Simulation summary

Calculations on a C-for-Zn substitution in cubic ordered ZnSe0.25S0.75 in P-43m, #215 (an ordered alloy) with r²SCAN yield a nearest-neighbour C–S distance, charge state -2 of 1.64 Å and a Δr(C) from the lattice site, q = -2 of 2.73 Å.